Calculated properties

| compound | symmetry | theory | remark | result |
|---|---|---|---|---|
| zinc-blende SiSn | - | LDA (VWN) | doubtful: it includes the strain energy of another functional's geometry | ΔE relative to R-3m -80.08 meV/atom |
| CuGaTe2 | R-3m | GGA-PBEsol | - | atomic volume 21.9 Å³ per atom |